First-principles data

Calculations on Zn on the Al site at the Σ5 (210)[001] symmetric tilt grain boundary of L1_2 Al₃Sc (0.89 solute atoms/nm²) with RPBE (remark: not checked against measurements) yield a ΔE_seg, most stable site, referenced to the like site in bulk Al₃Sc (negative for binding) of -0.23 eV.